Simulation summary

1. Ge<sub>3</sub>O<sub>4</sub> in #135: r2SCAN mean Bader basin volume (Ge) 13.9 Å³, mean Bader basin volume (O) 12.3 Å³
2. Rb3BiU3Se8 in R-3m: r²SCAN+rVV10 mean Bader basin volume (Rb) 29.4 Å³, mean Bader basin volume (Bi) 24.1 Å³, mean Bader basin volume (U) 22.2 Å³, mean Bader basin volume (Se) 38.4 Å³
3. Cs<sub>2</sub>Mg(SeO<sub>4</sub>)<sub>2</sub>·6H<sub>2</sub>O in #14: r2SCAN mean Bader basin volume (Cs) 37.1 Å³, mean Bader basin volume (Mg) 4.7 Å³, mean Bader basin volume (H) 1.8 Å³, mean Bader basin volume (Se) 8.7 Å³, mean Bader basin volume (O) 18.6 Å³
4. YSr<sub>5</sub>S<sub>6</sub> in #12: r²SCAN+rVV10 mean Bader basin volume (Sr) 18.7 Å³, mean Bader basin volume (Y) 15.6 Å³, mean Bader basin volume (S) 33.4 Å³
5. TiMo2 in Fmmm: r2SCAN mean Bader basin volume (Ti) 11.4 Å³, mean Bader basin volume (Mo) 17.9 Å³
6. antiperovskite Ba3SnO in Pm-3m: r²SCAN+rVV10 mean Bader basin volume (Ba) 28.9 Å³, mean Bader basin volume (Sn) 57.8 Å³, mean Bader basin volume (O) 16.1 Å³
7. TcLu<sub>2</sub>Ba<sub>3</sub>O<sub>9</sub> in #164: r2SCAN mean Bader basin volume (Ba) 22.8 Å³, mean Bader basin volume (Lu) 11.3 Å³, mean Bader basin volume (Tc) 8.9 Å³, mean Bader basin volume (O) 13.6 Å³
8. Ag3OsI2Br6 in C2/m: r²SCAN+rVV10 mean Bader basin volume (Ag) 20.3 Å³, mean Bader basin volume (Os) 15.3 Å³, mean Bader basin volume (I) 40.4 Å³, mean Bader basin volume (Br) 30.2 Å³